Computed values

At the DFT-r2SCAN level, Ag6Zn5Sn (P2/m) shows a 450 nm reflectance of 71 %, a 550 nm reflectance of 74 %, a 633 nm reflectance of 78 % and a 650 nm reflectance of 78 %.
At the DFT-r2SCAN level, Sr2PdPt2 (Immm) shows a number of electrons in occupied 4d states per Pd atom of 9.5, a barycentre of the filled part of the Pd 4d band referenced to the Fermi energy of -2.62 eV, a number of electrons in occupied 5d states per Pt atom of 9.3 and a barycentre of the filled part of the Pt 5d band referenced to the Fermi energy of -2.85 eV.
According to DFT-r2SCAN, Ag3Sr4Zn (Pmm2) has an enthalpy of formation of -0.3 eV/atom.
At the DFT-r2SCAN level, GdPaRh2 (P21/m) shows a Gd 5d partial density of states at the Fermi level per eV per Gd atom of 0.56, a Gd 4f partial density of states at the Fermi level per eV per Gd atom of 0.028, a Pa 6d partial density of states at the Fermi level per eV per Pa atom of 0.51, a Pa 5f partial density of states at the Fermi level per eV per Pa atom of 0.75 and a Rh 4d partial density of states at the Fermi level per eV per Rh atom of 0.12.